Computed values

Within HSE06, CaLuYO4 [Pnma] is found to have a theoretical least direct gap of 5.15 eV and a theoretical band gap with spin-orbit coupling of 5.13 eV.

Within r2SCAN, Sr2ScInO4F2 [P21/c] is found to have a theoretical least direct gap of 3.77 eV.

CdZn3Te4 [I-42m] was studied in HSE06, where its theoretical least direct gap equals 2.06 eV and its theoretical band gap with spin-orbit coupling equals 1.76 eV.

Tm2O2Te [I4/mmm] was studied in HSE06 (remark: 4f levels left out), where its theoretical least direct gap equals 2.94 eV and its theoretical band gap with spin-orbit coupling equals 1.36 eV.

Within HSE06, BiCmV6O18 [P1] is found to have a theoretical least direct gap of 4.02 eV.

SrNdGaO4 [Pna21] was studied in HSE06 (remark: 4f levels left out), where its theoretical least direct gap equals 5.44 eV.

Within HSE06, PdMo2O8 [Pnnm] is found to have a theoretical least direct gap of 3.34 eV, a density of 4.02 g/cm³ and an energy above competing phases of 84 meV/atom.

Na4Mg2Sn6B9N9Se16 [P3m1] was studied in HSE06, where its theoretical least direct gap equals 0.57 eV.

Within HSE06, Cs2Li2SeS [Pmma] is found to have a theoretical least direct gap of 3.46 eV, a theoretical band gap with spin-orbit coupling of 3.38 eV, a density of 3.89 g/cm³ and an energy above competing phases of 34 meV/atom.

Hf2SnO6 [P42/mnm] was studied in HSE06, where its theoretical least direct gap equals 4.71 eV, its theoretical band gap with spin-orbit coupling equals 4.72 eV, its density equals 8.49 g/cm³ and its energy above competing phases equals 42 meV/atom.

Li3LaN2 [Pmc21] was studied in HSE06, where its theoretical least direct gap equals 2.48 eV.

Within HSEsol, Th2N2Te [I4/mmm] is found to have a theoretical least direct gap of 2.30 eV, a theoretical band gap with spin-orbit coupling of 1.95 eV, a density of 9.63 g/cm³ and an energy above competing phases of -365 meV/atom. As measured, it has a density of 9.44 g/cm³ (U2N2Sb type, X-ray density, X-ray diffraction).

Al4Ge3O12 [P21212] was studied in r2SCANh, where its theoretical least direct gap equals 5.15 eV, its density equals 4.69 g/cm³ and its energy above competing phases equals 48 meV/atom.

Within HSE06, Li3N [P63/m] is found to have a theoretical least direct gap of 0.29 eV, a density of 1.42 g/cm³ and an energy above competing phases of 40 meV/atom. Experiment gives Li3N (hexagonal, P6/mmm) a density of 1.27 g/cm³ (298 K).

AlMoO5 [C2/c] was studied in r2SCAN+U, where its theoretical least direct gap equals 1.75 eV.

Within HSEsol, Sr4TiN4 [P-43m] is found to have a theoretical least direct gap of 2.43 eV, a theoretical band gap with spin-orbit coupling of 2.20 eV, a density of 4.87 g/cm³ and an energy above competing phases of 342 meV/atom.